Relaxed structures from a DFT study of a free-standing (001) film of 6 cation layers cut from θ (C2/m) Al2O3; indexed on a 11.8 × 2.9 × 5.6 Å cell, 2×1 cell, with 5 H2O taken up on each face per 34 Å² cell

They can include metastable forms, forms that only their symmetry keeps from distorting, and reference structures, such as a clean host or a free molecule. Many lattices were held, and may come from another functional. Learned potentials proposed many of the starting structures, and made any amorphous part.

A film (24 Al, 20 H and 46 O atoms), relaxed in r2SCAN+rVV10:
90
Lattice="5.8074 0 0 1.4518 5.8857 0 0 0 37.1" pbc="T T F"
H 1.937 0.375 6.979
O 3.41 5.688 7.75
H 2.715 4.03 8.022
H 5.055 4.802 8.183
O 2.869 3.164 8.447
H 1.761 0.394 8.53
O 5.923 4.718 8.618
H 2.02 2.741 8.671
H 6.062 5.64 8.93
H 3.974 1.986 9.303
H 0.38 1.519 9.598
O 4.499 1.339 9.798
O 1.342 1.398 9.784
H 2.917 3.62 10.09
H 5.802 3.98 10.111
O 2.904 3.669 11.071
O 5.797 3.675 11.056
Al 1.433 0.905 11.468
Al 4.345 0.918 11.482
O 4.343 5.854 11.721
O 7.241 5.838 11.753
Al 1.439 4.022 12.141
Al 4.355 4.033 12.146
O 1.439 2.172 12.762
O 4.35 2.177 12.77
O 2.896 4.176 13.478
O 5.796 4.174 13.488
Al 2.895 2.335 14.104
Al 5.799 2.333 14.108
O 2.896 0.499 14.431
O 5.799 0.5 14.441
Al 2.896 5.453 14.735
Al 5.799 5.455 14.738
O 1.445 2.663 15.244
O 4.346 2.662 15.247
O 2.896 5.048 16.438
O 5.798 5.048 16.44
Al 1.444 2.261 16.949
Al 4.347 2.26 16.951
O 2.895 1.32 17.24
O 5.799 1.321 17.24
Al 1.443 5.372 17.572
Al 4.346 5.372 17.573
O 1.444 3.544 18.202
O 4.347 3.544 18.203
O 2.896 5.531 18.925
O 5.799 5.531 18.926
Al 2.896 3.704 19.557
Al 5.8 3.704 19.557
O 2.896 1.87 19.888
O 5.799 1.869 19.889
Al 1.444 0.93 20.177
Al 4.347 0.929 20.178
O 1.445 4.027 20.689
O 4.348 4.028 20.691
O 1.447 0.526 21.881
O 4.347 0.525 21.882
Al 1.445 3.621 22.392
Al 4.349 3.621 22.394
O 2.897 2.69 22.696
O 5.801 2.688 22.689
Al 2.898 0.854 23.023
Al 5.801 0.854 23.02
O 1.447 4.902 23.642
O 4.35 4.898 23.653
O 1.445 1.008 24.358
O 4.354 1.019 24.363
Al 2.894 5.043 24.988
Al 5.803 5.053 24.987
O 2.896 3.225 25.402
O 5.815 3.235 25.383
Al 1.449 2.264 25.647
Al 4.356 2.291 25.654
O 1.446 5.405 26.072
O 4.344 5.404 26.069
H 1.433 5.094 27.006
H 4.363 5.394 27.054
O 1.304 1.803 27.324
O 4.373 1.795 27.326
H 5.285 1.56 27.577
H 1.974 1.277 27.778
H 1.007 3.383 28.127
O 1.17 4.28 28.501
H 3.791 2.563 28.607
H 5.43 5.368 28.782
O 4.468 5.522 28.77
H 1.987 4.094 29.001
H 4.125 4.695 29.165
O 3.477 3.074 29.417
H 3.397 2.426 30.121
